[r²SCAN+SOC] Ca4Mg4Sn3Ge [I4mm]: CaMgSn–CaMgGe mixing energy (P4/nmm endmembers as reference) = 9.972 meV/atom